α-cristobalite SiO2(101) with 4.9 Cl per nm², etch step (*O)SiCl3 + Cl2(g) → *OCl + SiCl4(g) (Cl2 breaking the last Si-O back bond; once the site has reacted with 2 HCl), 1.63 nm² cell; transition-state theory on HSE06-D3(BJ)//r2SCAN+rVV10 with a ωB97M-V cluster correction (remark: r2SCAN+rVV10 missed its lab check on barriers; a lower path may exist); log₁₀ of the barrier-crossing rate (s⁻¹ per free site) from the gas phase at 25 °C and 1 Torr: -51.1; log₁₀ of the barrier-crossing rate (s⁻¹ per free site) from the gas phase at 250 °C and 1 Torr: -28.2; log₁₀ of the barrier-crossing rate (s⁻¹ per free site) from the gas phase at 600 °C and 1 Torr: -15.9; log10 of the forward rate constant (s⁻¹) at 25 °C, starting from the adsorbed reactant: -45.8; log10 of the forward rate constant (s⁻¹) at 250 °C, starting from the adsorbed reactant: -21.3; log10 of the forward rate constant (s⁻¹) at 600 °C, starting from the adsorbed reactant: -8.2
(111) surface of germanium with every outermost atom terminated by a single hydrogen atom, etch step (*Ge)3Ge(CH3) + H2O(g) → (*Ge)2Ge(CH3)(OH) + *GeH (H2O breaking the Ge-Ge back bond), 1.25 nm² cell; transition-state theory on RPBE//r2SCAN+rVV10 (remark: r2SCAN+rVV10 missed its lab check on barriers); log₁₀ of the barrier-crossing rate (s⁻¹ per free site) from the gas phase at 25 °C and 1 Torr: -39.1; log₁₀ of the barrier-crossing rate (s⁻¹ per free site) from the gas phase at 250 °C and 1 Torr: -21.6; log₁₀ of the barrier-crossing rate (s⁻¹ per free site) from the gas phase at 600 °C and 1 Torr: -12.1